compound & case & method & remark & highest occupied level with respect to that of the wurtzite film, using the anions for alignment [eV] & bottom of the conduction band relative to that in the wurtzite film after aligning at the anion sites [eV] \\
\hline
planar-constrained hexagonal h-AlN with 8.33% of the cations replaced by Mg and 8.33% by Ti & clamped to the wurtzite phase's (0001) plane at +3% biaxial strain, one quasi-random Al40Mg4Ti4N48 cell & HSE06 on r2SCAN+rVV10 geometries & not checked against measurements & 0.77 & 0.03 \\
planar-constrained hexagonal h-AlN with 16.7% of the cations replaced by Zn and 16.7% by Hf & clamped to the wurtzite phase's (0001) plane at +3% biaxial strain, one quasi-random Al32Zn8Hf8N48 cell & HSE06 on r2SCAN+rVV10 geometries & not checked against measurements & 0.75 & -0.51 \\
layered hexagonal (held flat) ZnO with Ca on 25% of the cation sites & clamped to the wurtzite phase's (0001) plane at +1% biaxial strain, one quasi-random Zn36Ca12O48 cell & HSE06 on r2SCAN+rVV10 geometries & not checked against measurements & -0.01 & 0.30 \\
planar-constrained hexagonal h-GaN with 8.33% of the cations replaced by Ca and 8.33% by Hf & clamped to the wurtzite phase's (0001) plane at -2% biaxial strain, one quasi-random Ga40Ca4Hf4N48 cell & HSE06 on r2SCAN+rVV10 geometries & not checked against measurements & 0.07 & -0.15 \\